First-principles data

the gas-phase dissociative ionization e⁻ + MoCp(NH2)2 → Mo(NH2)2 + Cp⁺ + 2 e⁻ / ωB97M-V//ωB97X-D3(BJ) (remark: not checked against measurements; a ground state's spin is unsure) / thermochemical threshold Eth(0 K): 11.77 eV
reaction FeI(CO)2(g) + e⁻ → Fe(CO)2⁺(g) + I⁻(g) + e⁻ / B2GP-PLYP-D3(BJ)//ωB97X-D3(BJ) (remark: not checked against measurements) / thermochemical threshold Eth(0 K): 6.35 eV
gas-phase dissociative ionization e⁻ + Ir(Me-amd)(C2H4) → Ir(C2H4)⁺ + Me-amd + 2 e⁻, Me-amd: N,N'-dimethylacetamidinato / PBE0-D3(BJ)//ωB97X-D3(BJ) (remark: not checked against measurements) / thermochemical threshold Eth(0 K): 11.07 eV
gas-phase dissociative electron attachment e⁻ + SeCl(OiPr) → Se(OiPr) + Cl⁻ / ωB97M-V//ωB97X-D3(BJ) (remark: not checked against measurements) / thermochemical threshold Eth(0 K): -0.96 eV
dissociative electron attachment to gas-phase TeO2F yielding TeOF⁻ + O / r²SCAN-D4//ωB97X-D3(BJ) (remark: not checked against measurements) / thermochemical threshold Eth(0 K): 0.87 eV
gas-phase ion-pair formation e⁻ + GaMe3(OH2) → GaMe3⁻ + H2O⁺ + e⁻ / PBE0-D3(BJ)//ωB97X-D3(BJ) (remark: not checked against measurements) / thermochemical threshold Eth(0 K): 12.89 eV
the gas-phase dissociative electron attachment e⁻ + ZnMe(NEt2) → ZnMe⁻ + NEt2 / PBE0-D3(BJ)//ωB97X-D3(BJ) (remark: not checked against measurements) / thermochemical threshold Eth(0 K): 2.16 eV
Cl-atom loss on electron ionization of gaseous CaCl2 (products: CaCl⁺ + Cl + 2 e⁻) / r²SCAN-D4//ωB97X-D3(BJ) (remark: not checked against measurements) / thermochemical threshold Eth(0 K): 10.85 eV
the gas-phase dissociative ionization e⁻ + GaMe(CF3) → GaMe + CF3⁺ + 2 e⁻ / PBE0-D3(BJ)//ωB97X-D3(BJ) (remark: not checked against measurements) / thermochemical threshold Eth(0 K): 10.48 eV
gas-phase ion-pair production with cation rearrangement (e⁻ + CH2(SiCl3)2 → SiCl3CHSiCl3⁺ + H⁻ + e⁻), parent molecule: bis(trichlorosilyl)methane / PBE0-D3(BJ)//ωB97X-D3(BJ) (remark: not checked against measurements) / thermochemical threshold Eth(0 K): 12.27 eV
the gas-phase dissociative electron attachment e⁻ + CuCl(PH3) → Cu(PH3) + Cl⁻ / CCSD(T)//ωB97X-D3(BJ) (remark: not checked against measurements) / thermochemical threshold Eth(0 K): 1.59 eV
the gas-phase dissociative ionization e⁻ + SiH3(OiPr) → SiH3⁺ + OiPr + 2 e⁻ / B2GP-PLYP-D3(BJ)//ωB97X-D3(BJ) (remark: not checked against measurements) / thermochemical threshold Eth(0 K): 12.78 eV
F-atom loss on electron ionization of gaseous CHF2OCH3 (products: CH3OCHF⁺ + F + 2 e⁻), parent molecule: difluoromethyl methyl ether / B2GP-PLYP-D3(BJ)//ωB97X-D3(BJ) (remark: this method's mean absolute error is over its lab check's limit) / thermochemical threshold Eth(0 K): 12.03 eV
TeO + F⁻ channel of DEA to gaseous TeOF / CCSD(T)//ωB97X-D3(BJ) (remark: not checked against measurements) / thermochemical threshold Eth(0 K): 0.39 eV
gas-phase ion-pair formation e⁻ + BEt2Cl → BEtCl⁺ + C2H5⁻ + e⁻ / r²SCAN-D4//ωB97X-D3(BJ) (remark: not checked against measurements) / thermochemical threshold Eth(0 K): 11.08 eV
SiH + H⁻ channel of DEA to gaseous SiH2 / PBE0-D3(BJ)//ωB97X-D3(BJ) (remark: not checked against measurements) / thermochemical threshold Eth(0 K): 2.50 eV
gas-phase dissociative electron attachment e⁻ + Zr(MeCp)2Me(OMe) → Zr(MeCp)Me(OMe) + MeCp⁻ / r²SCAN-D4//ωB97X-D3(BJ) (remark: not checked against measurements) / thermochemical threshold Eth(0 K): 2.19 eV
dissociative electron attachment to gas-phase GaH(NH2)2 yielding Ga(NH2)2⁻ + H / CCSD(T)//ωB97X-D3(BJ) (remark: not checked against measurements) / thermochemical threshold Eth(0 K): 2.09 eV
gas-phase ion-pair formation e⁻ + iPrNH2 → (CH3)2CNH2⁺ + H⁻ + e⁻, parent molecule: isopropylamine / CCSD(T)//ωB97X-D3(BJ) (remark: not checked against measurements) / thermochemical threshold Eth(0 K): 8.42 eV
gas-phase dissociative ionization e⁻ + Si(nPr)Cl3 → Si(nPr)Cl2⁺ + Cl + 2 e⁻ / ωB97M-V//ωB97X-D3(BJ) (remark: not checked against measurements) / thermochemical threshold Eth(0 K): 11.76 eV
dissociative ionization of gaseous Ge(OH)3 to Ge(OH)2⁺ + OH + 2e⁻ by electron impact / ωB97M-V//ωB97X-D3(BJ) (remark: not checked against measurements) / thermochemical threshold Eth(0 K): 11.71 eV
gas-phase ion-pair formation e⁻ + SnMe3(CH2SiMe3) → SnMe2(CH2SiMe3)⁺ + CH3⁻ + e⁻ / B2GP-PLYP-D3(BJ)//ωB97X-D3(BJ) (remark: not checked against measurements) / thermochemical threshold Eth(0 K): 8.92 eV
the gas-phase dissociative electron attachment e⁻ + ReO2F3 → ReOF3⁻ + O / r²SCAN-D4//ωB97X-D3(BJ) (remark: not checked against measurements) / thermochemical threshold Eth(0 K): 3.40 eV
gas-phase dissociative ionization e⁻ + TiCpH2 → TiCpH + H⁺ + 2 e⁻ / PBE0-D3(BJ)//ωB97X-D3(BJ) (remark: not checked against measurements) / thermochemical threshold Eth(0 K): 15.95 eV
gas-phase dissociative electron attachment e⁻ + GeMe3(NMe2) → GeMe3 + NMe2⁻ / PBE0-D3(BJ)//ωB97X-D3(BJ) (remark: not checked against measurements) / thermochemical threshold Eth(0 K): 2.68 eV
reaction SiCl2(NH2)2(g) + e⁻ → SiCl2(NH2)(g) + NH2⁻(g) / B2GP-PLYP-D3(BJ)//ωB97X-D3(BJ) (remark: not checked against measurements) / thermochemical threshold Eth(0 K): 4.05 eV
gas-phase dissociative ionization e⁻ + SiMe3Cl → SiMe3 + Cl⁺ + 2 e⁻ / PBE0-D3(BJ)//ωB97X-D3(BJ) (remark: not checked against measurements) / thermochemical threshold Eth(0 K): 17.92 eV
gas-phase ion-pair formation e⁻ + Mn(MeCp)(CO) → Mn(MeCp)⁻ + CO⁺ + e⁻ / ωB97M-V//ωB97X-D3(BJ) (remark: not checked against measurements) / thermochemical threshold Eth(0 K): 14.13 eV
gas-phase dissociative electron attachment e⁻ + Ru(allyl)I(CO) → RuI(CO)⁻ + allyl / PBE0-D3(BJ)//ωB97X-D3(BJ) (remark: not checked against measurements) / thermochemical threshold Eth(0 K): 0.62 eV
reaction ZrH2Cl(g) + e⁻ → ZrHCl⁺(g) + H⁻(g) + e⁻ / PBE0-D3(BJ)//ωB97X-D3(BJ) (remark: not checked against measurements; a structure keeps a stray imaginary mode) / thermochemical threshold Eth(0 K): 9.46 eV
reaction Mg(NH2)(g) + e⁻ → Mg(g) + NH2⁺(g) + 2e⁻ / PBE0-D3(BJ)//ωB97X-D3(BJ) (remark: not checked against measurements) / thermochemical threshold Eth(0 K): 13.01 eV
the gas-phase dissociative electron attachment e⁻ + MeSH → CH2SH + H⁻, parent molecule: methanethiol / CCSD(T)//ωB97X-D3(BJ) (remark: not checked against measurements) / thermochemical threshold Eth(0 K): 3.30 eV